compound  space group  system  theory  remark  result  expt.
Mg2Cu5  I4/mmm  -  r2SCAN+D4  doubtful: it includes the strain energy of another functional's geometry  ΔH_f 0.01 eV/atom  -
AlSb  Cmcm  -  HSE  -  theoretical band gap 0.00 eV  AlSb (cubic, F-43m): band gap 1.62 eV (298 K)
CaMn2As2  P-3m1  -1% biaxial strain in the (0001) plane  GGA-PBEsol  -  theoretical band gap 0.00 eV  -
Cu5Pt3Ni2  P2/m  -  EAM (force field)  doubtful: it relaxed to a cell whose proportions differ from the given one's by over 8%; without LO-TO splitting  highest phonon wavenumber at q = 0 (without LO–TO splitting) 277 1/cm  -
MoAg  Cmmm  -3% uniaxial strain along [100]  revTPSS  -  theoretical band gap 0.00 eV  -
CoFe  P-6m2  -  WC  -  magnetic moment 1.98 Bohr magnetons per atom  CoFe (CuZn type, Pm-3m): saturation moment per atom 2.35 μB (0 K, ordered state)
AgAl  P63/mmc  on the lattice of CoAl  MS2  -  DOS within ~0.2 eV of E_F 0.258 states/eV per atom  -
GeSi2N4  Cc  -  PBEsol+D3(BJ)  -  theoretical band gap 3.27 eV  -